1. RbInH3 (Pm-3m): PBEsol magnetic moment 0.00 μB/atom